DFT results

Crystal, Symmetry, Case, Theory, Remark, Result
silica, -, "(110) surface slab, around 11 Å in thickness", DFT-PBEsol, -, computed energy band gap 3.76 eV
Hg2SiO4, Fddd, "neutral Hg vacancy, 28-atom cell, from the pure elements", DFT (LDA), doubtful: it includes the strain energy of another functional's geometry, energy of formation 4.03 eV
FeCo5, P-6m2, "(11-20) surface, 3.7 Å film", MACE-MPA-0 (machine-learned potential), -, surface energy σ 2.53 J m-2
Zn₆S₅Se, #156, "substitutional As on the S site (site 3 of 5), substituted fraction x = 1/20", PBE+D3, doubtful: it includes the strain energy of another functional's geometry, substitution energy 2.69 eV